Computed values

- K₂NaHTe in P4/mmm: r2SCAN + spin-orbit coupling hole-band spin splitting 0.00 meV, spin-splitting parameter α of the valence band 0.00 eV Å, spin splitting ΔCB 0.00 meV, conduction-band spin-splitting constant α 0.00 eV Å
- BaBe₈As₆ in R3̄: r2SCAN + spin-orbit coupling hole-band spin splitting 0.00 meV, spin-splitting parameter α of the valence band 0.00 eV Å, spin splitting ΔCB 0.00 meV, conduction-band spin-splitting constant α 0.00 eV Å
- Pb₂VO₂(SeO₃)₂Cl in P2₁: r2SCAN + spin-orbit coupling hole-band spin splitting 2 meV, spin splitting ΔCB 0.00 meV
- AgIn₃P₂Te₂ in P4̄m2: r2SCAN + spin-orbit coupling hole-band spin splitting 4 meV, spin-splitting parameter α of the valence band 0.48 eV Å, spin splitting ΔCB 1 meV, conduction-band spin-splitting constant α 0.27 eV Å
- C₂H₈Li₂N₁₀O₃ in P1̄: r2SCAN + spin-orbit coupling hole-band spin splitting 0.00 meV, spin-splitting parameter α of the valence band 0.00 eV Å, spin splitting ΔCB 0.00 meV, conduction-band spin-splitting constant α 0.00 eV Å
- LiBaBS₃ in P2₁/c: r2SCAN + spin-orbit coupling hole-band spin splitting 0.00 meV, spin-splitting parameter α of the valence band 0.00 eV Å, spin splitting ΔCB 0.00 meV, conduction-band spin-splitting constant α 0.00 eV Å
- YPO₄ in Cmcm: r2SCAN + spin-orbit coupling hole-band spin splitting 0.00 meV, spin-splitting parameter α of the valence band 0.00 eV Å, spin splitting ΔCB 0.00 meV, conduction-band spin-splitting constant α 0.00 eV Å
- C17H19ClO in P-1: r2SCAN + spin-orbit coupling hole-band spin splitting 0.00 meV, spin-splitting parameter α of the valence band 0.00 eV Å, spin splitting ΔCB 0.00 meV, conduction-band spin-splitting constant α 0.00 eV Å
- Cs₂Li₂GeO₄ in P1̄: r2SCAN + spin-orbit coupling hole-band spin splitting 0.00 meV, spin-splitting parameter α of the valence band 0.00 eV Å, spin splitting ΔCB 0.00 meV, conduction-band spin-splitting constant α 0.00 eV Å
- ZrMo₂O₈ in C2/m: r2SCAN + spin-orbit coupling hole-band spin splitting 0.00 meV, spin-splitting parameter α of the valence band 0.00 eV Å, spin splitting ΔCB 0.00 meV, conduction-band spin-splitting constant α 0.00 eV Å
- Li2Sr3Zn2P4 in P-3m1: r2SCAN + spin-orbit coupling hole-band spin splitting 0.00 meV, spin-splitting parameter α of the valence band 0.00 eV Å, spin splitting ΔCB 0.00 meV, conduction-band spin-splitting constant α 0.00 eV Å
- Cs4TlBr5 in I4: r2SCAN + spin-orbit coupling hole-band spin splitting 0.00 meV, spin splitting ΔCB 2 meV
- Tl₂GeTeO₆ in R3: r2SCAN + spin-orbit coupling hole-band spin splitting 0.00 meV, spin splitting ΔCB 5 meV, conduction-band spin-splitting constant α 0.16 eV Å
- Na2TaNbN4 in P2/m: r2SCAN + spin-orbit coupling hole-band spin splitting 0.00 meV, spin-splitting parameter α of the valence band 0.00 eV Å, spin splitting ΔCB 0.00 meV, conduction-band spin-splitting constant α 0.00 eV Å
- SrCo₂O₄ in P2₁/m: r2SCAN + spin-orbit coupling hole-band spin splitting 0.00 meV, spin-splitting parameter α of the valence band 0.00 eV Å, spin splitting ΔCB 0.00 meV, conduction-band spin-splitting constant α 0.00 eV Å
- Ba₈Al₁₀O₅(BO₃)₁₂ in P1̄: r2SCAN + spin-orbit coupling hole-band spin splitting 0.00 meV, spin-splitting parameter α of the valence band 0.00 eV Å, spin splitting ΔCB 0.00 meV, conduction-band spin-splitting constant α 0.00 eV Å
- RbKCdH4 in Cmcm: r2SCAN + spin-orbit coupling hole-band spin splitting 0.00 meV, spin-splitting parameter α of the valence band 0.00 eV Å, spin splitting ΔCB 0.00 meV, conduction-band spin-splitting constant α 0.00 eV Å
- K2NaAlH6 in Fm-3m: r2SCAN + spin-orbit coupling hole-band spin splitting 0.00 meV, spin-splitting parameter α of the valence band 0.00 eV Å, spin splitting ΔCB 0.00 meV, conduction-band spin-splitting constant α 0.00 eV Å
- Cs₂TlCd₂Cl₇ in I4/mmm: r2SCAN + spin-orbit coupling hole-band spin splitting 0.00 meV, spin-splitting parameter α of the valence band 0.00 eV Å, spin splitting ΔCB 0.00 meV, conduction-band spin-splitting constant α 0.00 eV Å
- Sr₄BiAsI₂ in P2/m: r2SCAN + spin-orbit coupling hole-band spin splitting 0.00 meV, spin-splitting parameter α of the valence band 0.00 eV Å, spin splitting ΔCB 0.00 meV, conduction-band spin-splitting constant α 0.00 eV Å
- KNaSe3 in Cmc21: r2SCAN + spin-orbit coupling hole-band spin splitting 12 meV, spin splitting ΔCB 0.00 meV, conduction-band spin-splitting constant α 0.06 eV Å
- Ca₂CuScO₃Se in P4/nmm: r2SCAN + spin-orbit coupling hole-band spin splitting 0.00 meV, spin-splitting parameter α of the valence band 0.00 eV Å, spin splitting ΔCB 0.00 meV, conduction-band spin-splitting constant α 0.00 eV Å
- Cs₄PoO₅ in I4: r2SCAN + spin-orbit coupling hole-band spin splitting 1 meV, spin splitting ΔCB 0.00 meV
- NaSn in I41/acd: r2SCAN + spin-orbit coupling hole-band spin splitting 0.00 meV, spin-splitting parameter α of the valence band 0.00 eV Å, spin splitting ΔCB 0.00 meV, conduction-band spin-splitting constant α 0.00 eV Å
- Pb(SeH)Br in C2/m: r2SCAN + spin-orbit coupling hole-band spin splitting 0.00 meV, spin-splitting parameter α of the valence band 0.00 eV Å, spin splitting ΔCB 0.00 meV, conduction-band spin-splitting constant α 0.00 eV Å
- Rb2BaPa2O7 in I4/mmm: r2SCAN + spin-orbit coupling hole-band spin splitting 0.00 meV, spin-splitting parameter α of the valence band 0.00 eV Å, spin splitting ΔCB 0.00 meV, conduction-band spin-splitting constant α 0.00 eV Å
- BaAs2Se4 in Cc: r2SCAN + spin-orbit coupling hole-band spin splitting 6 meV, spin-splitting parameter α of the valence band 0.12 eV Å, spin splitting ΔCB 6 meV, conduction-band spin-splitting constant α 0.11 eV Å
- Rb2CeCl8 in C2/m: r2SCAN + spin-orbit coupling hole-band spin splitting 0.00 meV, spin-splitting parameter α of the valence band 0.00 eV Å, spin splitting ΔCB 0.00 meV, conduction-band spin-splitting constant α 0.00 eV Å
- C₁₂H₁₂I₂N₂Zn in C2/c: r2SCAN + spin-orbit coupling hole-band spin splitting 0.00 meV, spin-splitting parameter α of the valence band 0.00 eV Å, spin splitting ΔCB 0.00 meV, conduction-band spin-splitting constant α 0.00 eV Å
- C₁₅H₁₂Br₂N₂ in P1̄: r2SCAN + spin-orbit coupling hole-band spin splitting 0.00 meV, spin-splitting parameter α of the valence band 0.00 eV Å, spin splitting ΔCB 0.00 meV, conduction-band spin-splitting constant α 0.00 eV Å
- Sr2GeS4 in Pnma: r2SCAN + spin-orbit coupling hole-band spin splitting 0.00 meV, spin-splitting parameter α of the valence band 0.00 eV Å, spin splitting ΔCB 0.00 meV, conduction-band spin-splitting constant α 0.00 eV Å
- Sr₃O₂(SO₄) in Cmc2₁: r2SCAN + spin-orbit coupling hole-band spin splitting 0.00 meV, spin splitting ΔCB 0.00 meV